Simulation summary

Ba₄NI₄F (space group I222) was studied in evGW0, where its calculated band gap equals 3.2 eV.

Within r²SCAN+rVV10, RbNb3O2N4 (space group P-1) is found to have a density of 4.95 g/cm³ and a cohesive energy of 6.24 eV/atom.

silver bismuth sulfide (space group R3̄m) was studied in HSE06, where its calculated least direct gap equals 1.92 eV, its density equals 7.07 g/cm³ and its energy above competing phases equals 20 meV/atom. Measurements on AgBiS2 (phase not stated) find a density of 7.02 g/cm³ (300 K, X-ray density).

Within r²SCAN+rVV10, manganese uranate (space group Imma) is found to have a largest atomic moment of 3.90 μB, a magnetisation of 0.78 T and a lead of parallel spins over the best other order of 10 meV per magnetic atom.

Within HSE06, ordered Mg₀.₅Cd₀.₅Te (space group Pmc2₁) is found to have a calculated band gap of 2.4 eV.

MoSCl₃ (space group C2/c) was studied in PBE, where its formation energy equals -0.8 eV per atom.

Within r²SCANh, Na2CdGeO4 (space group I-42m) is found to have a formation energy of -1.7 eV per atom.

Within r2SCAN, In₂Ni₃Tm (space group R3m) is found to have a density of 9.93 g/cm³, an energy above competing phases of 77 meV/atom and a states at Fermi level of 0.57 per eV per atom.

LiCaBO3 (space group P63/m) was studied in r2SCAN, where its density equals 2.58 g/cm³, its energy above competing phases equals 33 meV/atom and its cohesive energy equals 5.90 eV/atom.

CrZnK₄Se₄ (space group Cmme) was studied in PBE, where its magnetic moment equals 0.0 μB per atom.

Within r²SCAN+U, vanadium(III) oxychloride (space group Pmmn) is found to have a shear modulus of 22 GPa and a Young's modulus of 53 GPa.

Within PBE, aluminum selenide (space group Cc) is found to have a density of 3.70 g/cm³, an energy above competing phases of 16 meV/atom and a cohesive energy of 3.79 eV/atom. Experiment gives Al2Se3 (Cc) a density of 3.91 g/cm³ (monoclinic). Experiment gives Al2Se3 (phase not stated) a cohesive energy of 3.93 eV per atom (heats of formation).

cesium tetrachloromercurate (space group I4/mmm) was studied in HSE06 under pressure (with r²SCAN's cells and pressures), where its HSE06 gap's slope with the logarithm of the volume equals 4.31 eV and its least direct HSE06 gap's slope with the logarithm of the volume equals 1.10 eV.

AuNaS₄O₁₄ (space group P2₁/c) was studied in r2SCAN, where its formation energy equals -1.2 eV per atom.

Fe₂NaO₃ (space group C2/m) was studied in r²SCAN+U, where its magnetic moment equals 0.0 μB per atom.

Cr₂CdTe₄ (space group Fd3̄m) was studied in r²SCANh, where its magnetic moment equals 0.9 μB per atom.